DFT results

When the (103) surface of CuHg2InS4 (I-4) is calculated with r2SCAN+rVV10, the surface energy is 0.58 J/m².
We ran r2SCAN on rhombohedral Cs2GeTe3O12(11-20) (R-3m) (remark: may be polar) and found that its surface energy is 1.20 J/m².
We ran r2SCAN on the (10-11) surface of GdAgGe (P-62m) and found that its surface energy is 1.28 J/m².
We ran r2SCAN on orthorhombic Sr3InP3(001) (Pnma) and found that its surface energy is 0.56 J/m².